Compound & Space group & Case & expt. & Functional & Result \\
\hline
SnO2(0001) surface & P3_121 & 10.4 Å slab & SnO2 (P42/mnm): electron affinity = 4.3 eV & PBE & electron affinity 5.73 eV \\
Li2AuGa & F-43m & - & - & LDA & density of states N(E) averaged over approximately EF ± 0.2 eV 0.294 states/eV per atom; mean Fermi velocity ⟨vF⟩ 10.40 10⁵ m/s \\
fcc Co(110) surface & - & 7.4 Å slab & Co (Fm-3m): mean surface energy = 2.282 J/m² (high temperature, near melting point) & EAM (force field) & E_surf 2.59 J/m2 \\
Sc5InAlN7 & Cm & neutral O interstitial, 28-atom cell & - & AM05 & calculated widest band gap in the vicinity of the Fermi level 0.886 eV; calculated E_LUMO − E_HOMO 0.886 eV \\